Nb2TaHf3C6 in C2/m / PET-MAD-S 1.6 (machine-learned potential) / K0: 251 GPa
Co4Ir4Zr3HfSc4 in P-43m / PET-OMat-S (machine-learned potential) / polycrystalline shear modulus in the Voigt-Reuss-Hill approximation: 61.35 GPa / VRH Young's modulus: 161.9 GPa / highest Gamma-point phonon wavenumber of the calculated cell: 288.1 1/cm / ΔH_mix relative to ScHfIrCo (F-43m) and ScZrIrCo (F-43m): 0.274 meV/atom / Poisson's ratio (Hill): 0.319 / polycrystalline P-wave velocity: 4.779 km/s
Zn3Au6Sr2 in R-3c, neutral Va_Zn, 44-atom cell, from the pure elements / vdW-DF-C09 (remark: doubtful: it includes the strain energy of another functional's geometry) / ΔEf: 1.45 eV
MnSb2S4 in P-1, Br_S (site 2 of 4), 1 in 16 / r2SCAN+rVV10 (remark: not the ground state; doubtful: the moment doesn't fit the electron count, so bands are partly filled on this k-mesh) / net μ_spin per cell: 20.33 Bohr magnetons / highest spin moment of any atom: 4.458 Bohr magnetons
Zn6NiMn in P4/mmm, neutral Va_Zn (site 2 of 2), 32-atom cell / PBEsol / N(E) within ~0.4 eV of EF: 0.428 states/eV per atom / spin polarisation of the electronic states near the Fermi level: -12.37 % / net μ_spin per cell: 11.31 Bohr magnetons / highest spin moment of any atom: 2.972 Bohr magnetons
Th2N2Se in P-3m1, (11-20) surface, 8.0 Å film / PBEsol / calculated lowest direct bandgap: 1.526 eV
NiPdGe2(010) surface in P21/m, 5.3 Å film / HISS / calculated band-gap energy: 0.00 eV
In3ScCa2O8 in Cm / r²SCAN / electron effective mass m*: 0.37 m_e
MgLa2 in Cmcm, (100) surface, 7.6 Å film / r2SCAN+D4 / N(E) within ~0.2 eV of EF: 1.104 states/eV per atom
Ag4ScY in P4/mmm, Hf_Y, 1 in 4 / optPBE-vdW / N(E) within ~0.4 eV of EF: 0.444 states/eV per atom
barium zinc oxysulfide(100) surface in Pca21, 9.4 Å film / HSE06 / mean distance to the closest neighbouring atom: 2.175 angstrom / separation of the film's two opposite outermost atomic planes: 7.052 angstrom / minimum atomic pair distance r_min: 1.875 angstrom
RuNiAl12 in Amm2, neutral Ni interstitial, 28-atom cell, from the pure elements / OFR2 (remark: doubtful: it includes the strain energy of another functional's geometry) / ΔEf: -0.82 eV
Ga8ZnNi6 in R-3 / r2SCAN+rVV10 (remark: doubtful: it includes the strain energy of another functional's geometry) / ΔEf: -0.41 eV atom⁻¹
InPd2Sb in P-6m2, Sn_In, 1 in 8 / PBEsol / N(E) within ~0.4 eV of EF: 0.472 states/eV per atom
ZrSc2YSb2 in I4mm, neutral Va_Sb (next to 4 Sc, 4 Y and 1 Zr), 30-atom cell / r²SCAN / avg. 1NN radial relaxation around the defect (+ outward, − inward): -0.030 angstrom / max. displacement of host atoms: 0.085 angstrom
Cd5Mg2Te7 in R3m, Cl_Te (site 6 of 7), 1 in 21 / HSE06 / calculated maximum bandgap in the neighbourhood of the Fermi energy: 1.219 eV / calculated highest occupied to lowest unoccupied eigenvalue gap: 0.000 eV